Calculated properties

DFT (LDA) predicts that Se$_8$SnVZr$_2$ (P$\bar{3}$m1) has a theoretical electronic band gap of 0.00 eV.

GW (G₀W₀@PBE) gives ordered Sn$_{0.5}$Ge$_{0.5}$O$_2$ (Cmmm) (-3% [001] uniaxial strain) a theoretical electronic band gap of 2.88 eV.

PBE+D3(BJ) predicts that BInNP (P$\bar{6}$m2) has a theoretical electronic band gap of 0.00 eV.

As measured, TiO2 (I41/amd) has a band gap of 3.2 eV (anatase, bulk value). HSEsol predicts that anatase titanium dioxide (I4$_1$/amd) has a theoretical electronic band gap of 3.51 eV.

HSE06@PBE gives Zr2GeSiO8 (P3) (-0.75% uniaxial strain along [11-20]) a theoretical electronic band gap of 6.30 eV.

DFT (r2SCAN) gives GeO$_4$Zn$_3$ (Cm) (in the unit cell of Sn$_3$GeO$_4$) (remark: doubtful: the gap is so narrow that the bands may be crossed or inverted) a theoretical electronic band gap of 0.12 eV.

DFT (PBEsol) predicts that Cd$_2$CuGaS$_4$ (I$\bar{4}$2m) has a theoretical electronic band gap of 0.43 eV.

GW (G₀W₀@PBE) predicts that Sb$_2$Se$_2$Te (R$\bar{3}$m) (-1.5% [1$\bar{1}$00] uniaxial strain) has a theoretical electronic band gap of 0.30 eV.